## Zn in place of one Si atom 2.6 Å below the Si-terminated MnP-type RhSi(011) surface, axes b < a < c
BEEF-vdW on rescaled rev-vdW-DF2 geometries results
remark: the same calculation in rev-vdW-DF2 missed its lab check on pure metals
substitution energy (Zn taken from solid Zn, Si returned to solid Si): 1.41 eV
segregation energy (from the like site 4.2 Å deep, negative if this site is favored): -0.02 eV